First-principles data

formula & symmetry & functional & refractive index na at 589 nm & index of refraction along b at a wavelength of 589 nm & refractive index along the c axis at 589 nm \\
\hline
RbCaAlS3 & Cmcm & r2SCAN+rVV10 shifted to the HSE06 gap & 2.04 & 2.00 & 2.06 \\